First-principles data

Task: estimate the GW (G₀W₀@PBE) result for BaSrZrSnO6 (F-43m).
Answer: calculated band gap 6.21 eV

Task: estimate the revPBE+D3(BJ) result for a nanosheet of As1 Ge1 Se1 (Pnna) (1 layer).
Answer: calculated band gap 1.93 eV

Task: estimate the AM05 result for the (100) surface of Ti2CSi (P21/m) (4.7 Å film).
Answer: calculated band gap 0.00 eV

Q: What does HSEsol give for a nanosheet of Sb2 Se2 Te1 (R-3m) (3 layers)?
A: The calculated band gap is 0.57 eV.